Relaxed structures from a DFT study of these cases:
- C on O's site with added H near the interface of amorphous Al2O3 on amorphous In3GaZn2O8
- C on O's site near the interface of amorphous Al2O3 on amorphous In3GaZn2O8

They can include metastable forms and reference structures, such as a clean host or a free molecule. Learned potentials proposed many of the starting structures, and made any amorphous part.

A periodic cell (Al52CGa10In30O157Zn20, charge +4), relaxed in r2SCAN:
270
Lattice="11 0 0 0 11 0 0 0 26.1985" pbc="T T T"
O 7.595 9.444 0.3
O 0.382 10.034 0.254
In 8.274 3.459 0.531
In 2.608 3.771 0.653
O 5.61 7.131 0.675
Zn 3.641 0.348 0.835
Zn 6.984 0.195 0.89
O 9.278 5.128 1.096
Ga 5.787 5.243 1.084
In 3.549 7.462 1.137
In 9.46 9.125 1.13
O 6.032 3.164 1.218
O 1.405 7.704 1.206
O 3.906 5.227 1.438
In 0.137 6.025 1.449
Zn 0.122 2.485 1.641
O 9.279 2.224 1.846
O 3.318 9.671 1.779
O 3.326 2.075 1.915
Zn 1.387 9.711 1.981
O 1.096 4.035 2.319
O 9.496 7.478 2.412
O 5.873 0.103 2.5
O 0.887 0.827 2.591
O 8.875 10.544 2.643
In 5.338 2.111 2.843
O 6.565 5.607 2.811
Zn 8.486 5.757 2.754
O 4.07 7.277 3.223
Zn 4.152 5.209 3.407
Ga 10.358 0.178 3.532
Ga 2.346 1.612 3.452
O 0.213 9.467 3.583
In 4.382 9.556 3.572
Zn 8.989 2.743 3.661
O 0.609 6.552 3.7
O 7.228 2.027 3.91
O 9.53 4.541 4.134
Ga 10.201 7.763 4.122
O 4.711 3.548 4.248
In 7.329 10.77 4.203
O 3.606 0.499 4.254
Zn 2.395 7.189 4.287
O 6.197 9.008 4.336
In 0.693 4.499 4.38
In 6.356 6.947 4.549
O 10.135 1.501 4.785
O 2.661 5.359 4.835
O 1.792 2.649 4.874
O 8.511 7.171 4.979
O 3.026 8.818 5.191
Zn 1.235 9.498 5.231
In 6.435 2.913 5.604
O 6.795 5.023 5.733
O 8.79 10.286 5.744
O 6.311 0.627 5.942
O 10.847 8.159 5.884
Zn 4.297 0.679 6.016
In 3.311 3.908 6.045
In 8.89 5.089 6.074
O 5.179 7.05 6.331
Zn 1.254 1.602 6.482
O 0.094 4.805 6.605
In 9.352 1.05 6.727
O 4.678 2.506 6.72
O 1.11 10.701 6.668
O 8.265 2.98 6.789
In 8.777 8.485 6.826
Zn 0.327 6.678 7.061
In 3.94 8.448 7.12
Zn 5.756 5.529 7.318
O 2.153 2.998 7.552
O 9.222 6.526 7.582
O 4.242 10.542 7.617
O 1.831 7.835 7.773
In 6.415 10.959 7.916
O 10.91 1.716 7.979
O 7.006 8.957 7.962
Ga 0.795 9.457 7.97
O 4.068 4.85 8.116
In 0.344 3.715 8.518
O 10.093 9.055 8.527
O 8.278 0.776 8.574
In 3.921 2.702 8.697
In 7.582 2.851 8.825
O 6.693 4.821 8.938
O 5.71 1.612 9.151
Zn 8.364 5.85 9.152
O 4.283 8.463 9.299
O 9.389 4.144 9.405
Zn 0.865 0.873 9.625
O 1.54 9.973 9.582
Zn 2.176 7.608 9.684
In 3.585 10.44 9.748
O 2.801 1.399 9.936
In 6.503 8.447 9.894
In 4.703 5.353 10.046
O 1.541 3.988 10.238
Ga 10.062 8.224 10.215
O 0.412 7.005 10.419
O 8.396 7.376 10.356
In 8.726 0.364 10.687
O 10.474 1.552 10.747
O 4.384 3.41 10.779
O 6.841 10.344 10.823
O 7.643 2.299 10.968
O 3.061 6.497 11
O 5.827 6.766 10.952
Zn 5.724 1.985 11.15
Ga 2.624 2.931 11.406
In 8.977 3.812 11.425
O 9.912 9.644 11.368
In 1.254 5.508 11.718
O 3.967 9.9 11.809
Zn 7.641 6.945 12.175
In 4.28 7.777 12.173
O 1.812 1.492 12.36
O 10.739 3.74 12.407
Ga 10.957 1.758 12.549
O 7.8 5.047 12.553
Zn 5.991 10.345 12.617
O 2.593 4.179 12.831
O 6.168 8.358 12.822
O 5.016 1.228 12.92
O 9.381 0.618 12.991
Ga 9.525 9.701 13.181
In 3.045 0.18 13.28
O 8.721 8.07 13.485
O 0.452 5.887 13.624
Zn 3.999 4.99 13.844
O 3.739 6.985 13.984
O 1.248 8.573 13.985
O 5.668 4.023 14.111
Al 10.931 4.208 14.178
Al 7.541 4.366 14.18
Ga 5.859 2.192 14.291
C 2.216 9.312 14.262
O 0.029 2.316 14.372
O 7.688 2.529 14.424
O 6.49 10.394 14.6
In 7.013 8.329 14.691
O 9.323 4.58 14.807
Al 0.723 6.985 14.906
O 9.871 10.077 14.986
In 9.223 1.173 15.137
O 7.279 5.773 15.378
O 1.924 0.777 15.486
O 2.803 9.153 15.463
O 0.865 4.223 15.773
Al 3.673 7.292 15.815
Al 1.186 2.39 15.852
O 10.227 7.212 15.857
O 5.304 1.494 15.957
O 4.081 5.495 16.04
Al 9.003 5.875 15.956
O 1.967 6.654 16.034
O 5.558 7.543 16.069
Al 6.266 10.997 16.228
Al 9.805 8.925 16.3
O 2.941 3.116 16.389
Al 5.796 5.691 16.45
Al 2.399 4.885 16.496
Al 1.878 10.396 16.472
O 8.102 8.468 16.627
O 7.917 0.386 16.763
O 10.55 2.026 16.803
Al 4.545 2.726 17.037
O 0.38 9.626 17.062
O 5.803 4.017 17.25
O 5.55 9.77 17.317
O 8.948 4.942 17.468
Al 6.586 8.191 17.525
Al 9.651 3.302 17.573
O 3.653 7.809 17.767
O 8.027 2.722 18.017
O 6.689 6.277 17.997
O 2.817 10.561 17.981
Al 7.282 4.346 18.186
O 2.314 5.179 18.276
Al 4.145 9.403 18.33
Al 7.941 1.033 18.408
O 4.27 1.946 18.592
O 1.506 2.459 18.812
Al 0.693 9.53 18.817
Al 2.624 6.844 18.86
Al 2.662 1.136 19.049
O 6.504 0.442 19.222
O 10.32 3.414 19.229
O 1.309 7.954 19.2
Al 1.186 4.238 19.32
O 6.81 8.445 19.274
O 9.412 0.761 19.397
O 10.102 9.026 19.41
O 0.948 0.109 19.598
Al 10.977 1.723 19.56
O 0.097 5.654 19.571
Al 7.232 6.714 19.732
O 7.567 4.66 19.919
O 8.95 6.722 20.04
Al 10.662 7.35 20.009
Al 5.18 1.455 20.091
Al 9.465 4.96 20.059
O 4.503 9.318 20.116
O 3.436 6.646 20.438
Al 6.385 9.888 20.368
Al 9.459 10.294 20.412
O 3.413 0.837 20.611
O 5.937 6.295 20.878
O 1.945 4.18 20.965
O 6.002 2.744 21.051
Al 4.815 7.669 21.248
O 7.96 10.136 21.172
O 0.517 1.837 21.291
Al 6.161 4.555 21.397
O 5.608 0.268 21.463
Al 0.997 0.136 21.631
O 2.09 9.748 21.616
Al 3.833 10.36 21.614
O 9.861 4.564 21.718
Al 2.999 5.443 21.666
O 0.126 7.382 21.712
O 10.436 10.375 21.837
O 6.148 8.702 21.943
Al 1.422 3.004 22.196
O 4.413 4.521 22.233
Al 6.561 1.573 22.422
Al 1.691 8.103 22.454
Al 0.13 5.696 22.616
O 3.653 8.18 22.56
O 8.218 2.208 22.773
O 1.915 6.247 22.797
Al 7.499 9.482 22.751
O 7.212 4.801 22.883
Al 8.823 4.005 23.048
O 2.834 2.38 23.083
O 0.672 3.995 23.385
O 4.003 10.827 23.395
O 1.083 0.435 23.485
O 8.947 8.814 23.543
Al 10.395 9.905 23.526
O 7.012 0.008 23.629
Al 4.203 3.377 23.579
O 5.631 2.341 23.76
O 9.864 5.811 23.875
O 0.746 8.773 23.914
Al 2.717 0.84 23.97
O 5.006 6.346 24.122
Al 4.17 7.833 24.222
Al 6.565 5.697 24.295
Al 8.624 1.501 24.375
Al 9.261 7.299 24.514
Al 5.43 10.735 24.454
O 9.871 0.266 24.632
O 9.356 3.302 24.677
O 5.435 9.009 24.827
O 7.565 7.04 24.915
Al 0.074 3.839 25.019
Al 0.567 0.58 25.415
O 4.054 3.364 25.354
O 2.844 8.014 25.358
O 2.372 0.587 25.632
O 6.623 4.54 25.631
O 7.507 1.727 25.75
Al 5.726 2.552 25.658
Al 1.052 8.369 25.676
O 5.218 0.723 25.908
O 0.479 2.312 25.897
O 10.293 7.73 25.869
Al 6.587 8.165 25.887
O 1.036 4.949 25.994

A periodic cell (Al52CGa10In30O157Zn20, charge +4), relaxed in r2SCAN:
270
Lattice="11 0 0 0 11 0 0 0 26.1985" pbc="T T T"
O 0.921 4.883 -0.002
O 0.297 10.094 0.223
O 7.541 9.489 0.264
In 8.189 3.521 0.44
O 5.506 7.131 0.58
In 2.557 3.678 0.721
Zn 6.916 0.249 0.825
Zn 3.6 0.294 0.781
O 9.149 5.205 1.006
Ga 5.69 5.252 1.065
In 3.46 7.451 1.127
In 9.403 9.223 1.098
O 5.974 3.192 1.195
O 1.333 7.808 1.172
In 10.927 6.251 1.288
O 3.814 5.207 1.441
Zn 0.024 2.285 1.638
O 9.168 2.243 1.712
O 3.287 9.636 1.733
O 3.348 1.96 1.858
Zn 1.353 9.787 1.986
O 5.854 0.078 2.449
O 9.398 7.535 2.35
O 1.305 3.441 2.548
O 0.847 0.696 2.641
O 8.844 10.58 2.618
Zn 8.41 5.742 2.722
In 5.277 2.082 2.817
O 6.486 5.638 2.767
O 4.001 7.239 3.191
Ga 2.244 1.735 3.422
Zn 4.086 5.175 3.436
Zn 8.864 2.732 3.525
O 0.545 6.433 3.498
In 4.294 9.545 3.55
Ga 10.3 0.071 3.632
O 0.183 9.385 3.604
O 7.145 2.003 3.914
O 9.428 4.515 3.988
Ga 10.201 7.692 4.038
In 7.255 10.734 4.133
O 3.562 0.5 4.199
O 4.635 3.51 4.238
Zn 2.294 7.106 4.185
In 0.608 4.396 4.323
O 6.109 8.984 4.338
In 6.313 6.916 4.52
O 10.085 1.576 4.665
O 2.576 5.302 4.854
O 8.501 7.123 4.912
O 1.742 2.527 5.054
O 2.921 8.725 5.119
Zn 1.159 9.473 5.29
O 8.92 10.261 5.521
In 6.307 2.889 5.601
O 6.807 4.987 5.681
O 10.857 8.044 5.823
Zn 4.271 0.559 5.969
O 6.348 0.59 5.957
In 8.909 5.057 5.995
In 3.116 3.841 6.137
O 5.088 6.884 6.246
O 0.03 4.772 6.344
In 9.188 1.121 6.497
Zn 1.192 1.503 6.631
O 4.506 2.393 6.666
In 8.882 8.442 6.665
O 8.19 2.999 6.758
O 1.357 10.595 6.794
Zn 0.373 6.53 7.006
In 3.83 8.275 6.989
Zn 5.775 5.438 7.278
O 4.305 10.319 7.531
O 9.326 6.522 7.567
O 7.127 8.791 7.712
O 2.037 2.879 7.793
O 1.761 7.733 7.816
In 6.407 10.808 7.909
O 10.681 1.457 7.967
O 4.119 4.689 8.127
Ga 0.981 9.452 8.14
O 8.245 0.667 8.373
In 3.934 2.554 8.715
O 10.209 9.261 8.696
In 7.643 2.827 8.794
O 6.799 4.87 8.908
O 5.841 1.708 9.003
In 0.39 3.082 9.112
Zn 8.598 5.72 9.122
O 4.301 8.023 9.114
In 6.516 8.012 9.498
O 9.498 4.006 9.556
Zn 2.249 7.502 9.735
In 3.977 10.128 9.7
In 9.663 0.218 9.752
O 1.835 9.653 9.802
O 3.284 1.08 10.023
In 4.742 5.24 10.032
O 6.158 10.044 10.038
O 8.467 7.303 10.315
Ga 10.109 8.172 10.287
O 1.721 3.86 10.513
O 0.459 6.978 10.561
O 0.007 1.469 10.711
Zn 1.647 0.361 10.752
O 7.832 2.088 10.838
O 4.511 3.339 10.891
Zn 5.878 1.902 11.006
O 5.944 6.608 10.981
O 3.134 6.368 11.084
O 9.823 9.718 11.308
In 8.908 3.632 11.564
Ga 2.866 2.884 11.678
In 1.324 5.47 11.837
O 4.025 9.675 11.861
Zn 6.121 10.261 11.947
In 4.481 7.595 12.131
Zn 7.789 6.954 12.164
O 2.061 1.361 12.437
O 10.702 3.625 12.535
O 7.889 5.043 12.634
O 5.536 0.982 12.737
Ga 0.281 1.806 12.737
O 6.378 8.486 12.702
O 2.654 4.168 13.028
O 9.864 0.703 13.208
O 0.863 8.723 13.165
Ga 9.598 9.819 13.169
C 1.685 9.473 13.38
O 8.827 8.147 13.469
O 0.49 5.847 13.731
In 4.125 10.062 13.925
O 3.825 7.896 14.026
O 5.784 3.809 14.102
Ga 6.088 1.975 14.194
Al 7.583 4.321 14.236
Zn 4.033 4.485 14.192
Al 10.951 4.17 14.26
O 7.871 2.468 14.401
O 0.528 2.483 14.589
In 7.109 8.443 14.671
O 6.082 10.31 14.788
O 9.349 4.572 14.935
O 9.748 10.052 15.066
In 9.331 1.162 15.272
O 7.225 5.77 15.358
Al 0.62 6.414 15.363
O 3.166 9.585 15.729
O 4.115 5.738 15.761
Al 3.704 7.699 15.823
O 5.291 1.562 15.9
O 0.834 4.664 16.008
Al 8.884 5.882 16.044
O 10.166 7.136 16.017
O 2.06 6.941 16.089
O 5.633 7.689 16.065
Al 1.203 2.619 16.265
O 2.987 3.413 16.268
Al 6.14 0.049 16.387
Al 5.765 5.871 16.444
Al 9.843 8.895 16.387
Al 2.561 5.16 16.564
Al 1.933 10.386 16.628
O 8.105 8.497 16.655
O 7.823 0.429 16.774
O 1.905 1.09 16.821
O 10.381 2.256 16.805
Al 4.523 2.803 16.963
O 0.399 9.584 17.067
O 5.635 4.194 17.242
O 8.761 5 17.55
O 5.513 9.819 17.473
Al 6.589 8.276 17.577
Al 9.392 3.365 17.672
O 3.815 7.755 17.863
O 7.75 2.779 17.998
O 6.617 6.374 18.031
Al 7.095 4.444 18.25
O 2.483 5.288 18.34
O 2.632 10.251 18.305
Al 7.817 1.093 18.427
O 4.151 1.98 18.461
Al 4.134 9.371 18.452
Al 2.467 1.18 18.796
O 1.347 2.694 18.769
Al 0.834 9.58 18.859
Al 2.73 6.926 18.979
O 6.378 0.51 19.214
O 1.324 7.923 19.206
O 9.304 0.799 19.344
O 9.969 3.393 19.323
O 6.848 8.527 19.322
Al 1.299 4.389 19.355
O 10.17 9.058 19.385
O 0.817 0.281 19.538
O 0.046 5.625 19.466
Al 10.828 1.853 19.586
Al 7.213 6.793 19.785
Al 5.021 1.522 20.031
O 7.462 4.746 19.963
O 8.947 6.751 20.033
Al 10.673 7.359 19.959
Al 9.412 4.977 20.079
O 4.508 9.329 20.206
Al 9.422 10.315 20.332
Al 6.335 9.962 20.403
O 3.298 0.895 20.455
O 3.429 6.722 20.581
O 5.913 6.389 20.929
O 5.879 2.823 20.986
O 1.917 4.306 21.032
O 7.93 10.232 21.149
O 0.441 1.956 21.287
O 5.513 0.358 21.441
Al 6.102 4.627 21.404
Al 4.815 7.742 21.393
Al 0.938 0.24 21.537
O 2 9.817 21.502
Al 3.739 10.452 21.547
O 9.857 4.632 21.745
O 0.14 7.381 21.666
Al 2.978 5.532 21.801
O 10.389 10.452 21.763
O 6.151 8.788 22.01
Al 1.348 3.093 22.217
Al 6.479 1.667 22.345
O 4.374 4.557 22.283
Al 1.658 8.177 22.435
O 3.573 8.338 22.588
O 8.14 2.285 22.718
Al 0.106 5.765 22.664
Al 7.516 9.574 22.743
O 7.171 4.856 22.875
O 1.884 6.34 22.904
O 2.756 2.401 23.048
Al 8.776 4.057 23.038
O 3.936 10.893 23.337
O 1.005 0.464 23.425
O 0.668 4.079 23.459
O 8.953 8.888 23.512
Al 10.394 10.006 23.457
O 7.002 0.092 23.607
Al 4.128 3.374 23.574
O 5.558 2.357 23.725
Al 2.635 0.86 23.933
O 9.823 5.89 23.889
O 4.987 6.508 23.939
O 0.712 8.851 23.88
Al 4.11 7.95 24.229
Al 8.503 1.499 24.302
Al 6.494 5.778 24.258
Al 5.38 10.816 24.387
Al 9.201 7.38 24.49
O 9.806 0.326 24.578
O 9.312 3.338 24.645
O 5.365 9.109 24.84
O 7.506 7.113 24.886
Al 0.018 3.847 25.072
O 3.963 3.372 25.339
Al 0.495 0.606 25.376
O 2.782 8.054 25.352
O 2.302 0.555 25.584
Al 5.645 2.585 25.639
O 6.49 4.593 25.574
Al 1.016 8.475 25.648
O 7.42 1.781 25.688
O 10.254 7.782 25.846
O 5.155 0.763 25.863
O 0.446 2.308 25.892
Al 6.511 8.219 25.87

A periodic cell (Al52CGa10In30O157Zn20, charge +4), relaxed in r2SCAN:
270
Lattice="11 0 0 0 11 0 0 0 26.1985" pbc="T T T"
O 0.355 10.054 0.232
O 7.577 9.471 0.264
In 8.272 3.508 0.466
O 5.571 7.145 0.635
In 2.598 3.762 0.668
Zn 3.625 0.344 0.808
Zn 6.985 0.231 0.859
O 9.245 5.188 1.031
Ga 5.763 5.265 1.083
In 3.508 7.458 1.127
In 9.438 9.121 1.091
O 6.027 3.191 1.197
O 1.363 7.724 1.171
In 0.121 6.027 1.418
O 3.888 5.223 1.452
Zn 0.099 2.448 1.627
O 9.241 2.226 1.76
O 3.302 9.672 1.762
O 3.317 2.046 1.932
Zn 1.369 9.713 1.971
O 1.072 4.005 2.29
O 9.487 7.497 2.397
O 5.872 0.102 2.471
O 0.89 0.821 2.585
O 8.869 10.529 2.612
Zn 8.461 5.769 2.719
In 5.344 2.113 2.812
O 6.533 5.641 2.81
O 4.013 7.273 3.205
Zn 4.159 5.193 3.441
Ga 10.35 0.152 3.504
Ga 2.36 1.566 3.49
Zn 8.919 2.733 3.574
O 0.61 6.528 3.63
O 0.245 9.471 3.618
In 4.335 9.497 3.578
O 7.192 1.993 3.943
O 9.457 4.527 4.024
Ga 10.227 7.751 4.099
O 4.694 3.507 4.245
In 7.298 10.738 4.174
O 3.579 0.413 4.301
In 0.659 4.469 4.333
Zn 2.361 7.148 4.289
O 6.171 8.98 4.318
In 6.393 6.936 4.605
O 10.072 1.502 4.696
O 1.773 2.591 4.918
O 2.675 5.319 4.855
O 8.545 7.155 4.99
O 3.006 8.744 5.229
Zn 1.23 9.513 5.304
In 6.327 2.901 5.611
O 6.809 5.016 5.74
O 8.794 10.233 5.692
O 10.888 8.119 5.867
O 6.335 0.596 6.003
In 8.939 5.052 6.019
Zn 4.292 0.559 6.074
In 3.149 3.869 6.153
O 0.089 4.81 6.363
O 5.23 7.044 6.414
Zn 1.186 1.574 6.522
In 9.18 1.073 6.58
O 4.537 2.425 6.702
O 8.153 2.97 6.79
In 8.901 8.445 6.822
O 1.389 10.651 6.809
Zn 0.401 6.582 7.005
In 3.873 8.347 7.159
Zn 5.778 5.47 7.334
O 9.304 6.466 7.591
O 10.717 1.678 7.749
O 4.344 10.391 7.708
O 2.074 2.915 7.754
O 1.838 7.744 7.84
O 7.159 8.889 7.973
In 6.464 10.867 7.962
Ga 0.943 9.465 8.109
O 4.122 4.755 8.158
O 8.301 0.714 8.606
O 10.23 9.001 8.572
In 3.924 2.618 8.738
In 7.597 2.821 8.825
In 0.321 3.127 9.027
O 6.747 4.817 9.002
O 5.788 1.659 9.091
Zn 8.486 5.754 9.132
O 4.295 8.225 9.419
O 9.396 4.011 9.562
Zn 2.146 7.502 9.772
In 6.517 8.238 9.792
O 1.825 9.703 9.754
In 3.965 10.315 9.894
O 3.078 1.242 10.132
In 4.785 5.263 10.092
Ga 10.069 8.122 10.217
O 8.417 7.261 10.39
Zn 1.315 0.36 10.526
O 1.607 3.792 10.514
In 8.984 0.414 10.564
O 0.422 6.945 10.628
O 6.155 10.199 10.583
O 10.795 1.517 10.661
O 4.49 3.349 10.869
O 7.739 2.133 11.001
O 3.092 6.274 11.031
Zn 5.778 1.817 11.105
O 5.882 6.691 11.093
O 9.792 9.632 11.262
Ga 2.814 2.766 11.562
In 8.819 3.803 11.56
In 1.293 5.388 11.878
In 4.183 7.768 12.009
O 3.775 9.866 12.079
Zn 7.607 6.91 12.24
O 1.842 1.265 12.41
Ga 0.037 1.806 12.621
O 10.578 3.651 12.557
Zn 5.762 10.256 12.636
O 7.868 5.051 12.821
O 5.139 1.173 12.865
O 9.621 0.605 12.97
O 2.598 3.977 13.011
O 5.862 8.286 13.084
O 2.293 7.732 13.191
O 0.923 9.508 13.197
Ga 9.803 9.69 13.161
O 8.671 8.175 13.37
C 1.247 8.32 13.611
In 2.802 10.854 13.633
O 0.406 5.679 13.786
Zn 3.956 4.242 14.23
Ga 6.056 1.918 14.267
O 5.767 3.785 14.294
O 7.849 2.42 14.385
Al 10.867 4.099 14.374
Al 7.548 4.252 14.382
O 0.193 2.309 14.478
O 6.544 10.526 14.629
In 7.099 8.489 14.706
Al 0.63 6.963 14.919
O 9.757 10.026 15.026
In 9.301 1.087 15.194
O 9.321 4.376 15.266
O 7.281 5.751 15.442
O 3.092 9.245 15.395
O 2.008 0.734 15.52
O 4.065 5.714 15.747
O 10.177 7.194 15.909
O 5.382 1.498 16
Al 1.229 2.359 15.999
O 1.962 6.764 16.011
Al 3.628 7.592 16.009
O 0.813 4.197 16.052
Al 8.932 5.942 16.127
O 5.554 7.636 16.057
O 3.094 3.27 16.159
Al 6.3 0.01 16.313
Al 5.751 5.81 16.418
Al 9.827 8.921 16.369
Al 2.03 10.23 16.385
Al 2.403 5.01 16.464
O 8.108 8.439 16.654
O 7.957 0.372 16.816
O 10.531 1.964 16.846
Al 4.609 2.768 16.988
O 0.462 9.579 16.986
Al 9.677 3.457 17.349
O 5.724 4.153 17.252
O 5.566 9.792 17.371
Al 6.583 8.225 17.556
O 8.934 5.112 17.681
O 3.668 7.848 17.839
O 8.031 2.838 17.861
O 6.628 6.363 18.006
O 2.818 10.555 17.981
Al 7.238 4.425 18.194
O 2.405 5.242 18.239
Al 7.954 1.164 18.387
Al 4.16 9.461 18.379
O 4.253 1.999 18.527
O 1.543 2.5 18.589
Al 0.736 9.599 18.752
Al 2.613 6.886 18.919
Al 2.654 1.16 18.986
O 10.374 3.499 19.065
O 6.506 0.553 19.187
Al 1.191 4.293 19.22
O 1.33 8.034 19.2
O 6.822 8.51 19.294
O 10.109 9.112 19.306
O 9.397 0.862 19.38
Al 10.972 1.792 19.39
O 0.947 0.191 19.498
O 0.144 5.748 19.486
Al 7.229 6.776 19.753
O 7.526 4.724 19.915
Al 9.48 5.027 19.902
O 8.959 6.791 19.985
Al 10.662 7.43 19.961
Al 5.167 1.529 20.054
O 4.51 9.374 20.134
Al 9.453 10.366 20.346
Al 6.386 9.962 20.362
O 3.444 6.7 20.46
O 3.41 0.903 20.554
O 1.95 4.22 20.877
O 5.937 6.366 20.898
O 5.982 2.81 21.018
O 0.541 1.912 21.144
O 7.968 10.2 21.141
Al 4.818 7.725 21.292
O 5.602 0.339 21.424
Al 6.156 4.612 21.385
Al 0.988 0.216 21.56
O 9.861 4.624 21.59
Al 2.984 5.472 21.647
O 2.085 9.823 21.556
Al 3.824 10.439 21.587
O 0.114 7.463 21.662
O 10.442 10.426 21.764
O 6.144 8.777 21.949
Al 1.402 3.056 22.12
O 4.397 4.564 22.216
Al 6.555 1.641 22.394
Al 1.684 8.168 22.415
Al 0.095 5.753 22.528
O 3.622 8.247 22.561
O 8.215 2.273 22.728
O 1.876 6.287 22.742
Al 7.506 9.552 22.728
O 7.207 4.848 22.86
O 2.807 2.445 23.041
Al 8.852 4.104 22.988
O 0.628 4.033 23.314
O 1.065 0.52 23.406
O 3.994 10.901 23.356
O 8.951 8.866 23.493
Al 10.396 9.96 23.46
O 6.996 0.063 23.597
Al 4.182 3.421 23.563
O 5.613 2.393 23.73
O 9.789 5.857 23.751
Al 2.693 0.9 23.929
O 0.752 8.845 23.875
O 4.996 6.406 24.057
Al 4.144 7.88 24.218
Al 8.63 1.568 24.327
Al 6.545 5.739 24.27
Al 5.415 10.784 24.427
Al 9.229 7.34 24.454
O 9.867 0.31 24.576
O 9.369 3.353 24.628
O 5.395 9.063 24.822
O 7.54 7.091 24.88
Al 0.1 3.829 24.976
O 4.025 3.381 25.338
O 2.812 8.021 25.341
Al 0.552 0.589 25.388
O 2.358 0.576 25.582
Al 5.715 2.59 25.633
O 6.585 4.579 25.604
Al 1.027 8.398 25.642
O 7.496 1.775 25.694
O 10.277 7.748 25.801
O 5.205 0.764 25.887
O 0.482 2.315 25.869
Al 6.552 8.2 25.866
O 1.033 4.947 25.965
